Simulation summary

Task: estimate the HISS+SOC result for the (100) surface of CdHg2S3 in I-4m2 (8.3 Å film).
Answer: electron affinity 4.38 eV

Task: estimate the PBEsol result for rhombohedral RbCsO (11-20) in R3m (4.1 Å film).
Answer: electron affinity 1.24 eV

Q: What does r²SCAN give for orthorhombic ZnMgO2 (100) in Pmma (14.8 Å film)?
A: The electron affinity is 2.31 eV.

Q: What does PBEsol give for monoclinic CaLi2Br4 (010) in C2/m (8.5 Å film)?
A: The electron affinity is 2.39 eV.

Task: estimate the WC result for orthorhombic Ba2Si (001) in Pnma (10.0 Å film).
Answer: electron affinity 1.89 eV

Task: estimate the HSE06 result for the (100) surface of Ge9C in Imm2 (7.7 Å film).
Answer: electron affinity 4.42 eV

Task: estimate the PBEsol result for the (100) surface of SrCu2SiS4 in I-42m (6.1 Å film).
Answer: electron affinity 3.43 eV

Task: estimate the r2SCAN+D3(BJ)-ATM result for cubic RuTlCs2F6 (110) in Fm-3m (6.5 Å film).
Answer: electron affinity 2.95 eV

Q: What does WC give for tetragonal Bi2CaF8 (101) in I4/mmm (10.0 Å film)?
A: The electron affinity is 3.48 eV.

Q: What does LDA give for rhombohedral Sn3CdSe4 (10-10) in R-3m (4.8 Å film)?
A: The electron affinity is 4.28 eV.

Task: estimate the HSE06+D3 result for a freestanding sheet of rhombohedral ScBiTe3 in R3m (1 layer) (remark: doubtful).
Answer: electron affinity 4.61 eV

Q: What does HISS give for trigonal CdGeTeO6 (11-20) in P312 (5.1 Å film)?
A: The electron affinity is 5.50 eV.

Task: estimate the HSE06 result for the (010) surface of Li5NBr2 in Immm (9.0 Å film).
Answer: electron affinity 1.55 eV

Task: estimate the r²SCAN result for a freestanding sheet of VMo2Se5Te (remark: doubtful).
Answer: electron affinity 5.33 eV

Task: estimate the PBEsol result for the (100) surface of Zn2GaPN4 in I-4 (11.1 Å film).
Answer: electron affinity 5.40 eV

Task: estimate the r2SCAN+D3(BJ) result for a freestanding sheet of monoclinic MoWSSe3 in P2/m (2 layers).
Answer: electron affinity 4.18 eV

Task: estimate the WC result for a sheet of CaBi2S4.
Answer: electron affinity 4.99 eV

Q: What does PBEsol+D3(BJ) give for rhombohedral Pb2CGe (11-20) in R3m (4.0 Å film)?
A: The electron affinity is 3.99 eV.

Q: What does r²SCAN give for monoclinic Ag2Cr2SbS6 (010) in C2/m (5.4 Å film)?
A: The electron affinity is 5.02 eV.

Task: estimate the vdW-DF-C09 result for a neutral Te-on-In antisite in a sheet of AuInTe2 (32-atom cell).
Answer: electron affinity 4.38 eV

Task: estimate the PBEsol result for monoclinic CsAsF4 (100) in C2 (11.4 Å film).
Answer: electron affinity 2.17 eV

Q: What does PBEsol give for the (100) surface of CsAuSe3 in C2/c (9.1 Å film)?
A: The electron affinity is 3.63 eV.

Q: What does PBEsol give for monoclinic Hg2SnCs2Te4 (010) in C2/m (9.4 Å film)?
A: The electron affinity is 3.31 eV.

Q: What does PBEsol give for sphalerite-type CdSe (110) (6.5 Å film)?
A: The electron affinity is 4.15 eV.
When CdSe (wurtzite, P63mc) is measured, the electron affinity is 4.95 eV (300 K).

Q: What does HSE06 give for an iron substitutional on palladium (Fe_Pd) in a sheet of PdGeS3 (1 in 4) (remark: doubtful)?
A: The electron affinity is 4.47 eV.

Q: What does HISS+SOC give for orthorhombic Cs3H2F (001) in Immm (6.5 Å film)?
A: The electron affinity is 0.76 eV.

Task: estimate the PBEsol result for tetragonal MnKCl3 (101) in P4/mbm (8.1 Å film) (remark: not the ground state).
Answer: electron affinity 4.00 eV

Q: What does LDA give for the (11-20) surface of Al4NP3 in R3m (3.7 Å film)?
A: The electron affinity is 3.88 eV.

Task: estimate the rev-vdW-DF2 result for tetragonal Bi2AlIn (110) in I-42d (4.6 Å film).
Answer: electron affinity 3.87 eV

Q: What does TASK give for orthorhombic Pb2MgSSe2 (010) in Imm2 (11.8 Å film)?
A: The electron affinity is 2.33 eV.

Task: estimate the LDA result for a freestanding sheet of monoclinic Zr3S2Se4 in C2/m (2 layers).
Answer: electron affinity 5.49 eV

Task: estimate the r2SCAN+D3(BJ) result for a freestanding sheet of monoclinic TiZrHf2Se8 in P2 (1 layer).
Answer: electron affinity 5.24 eV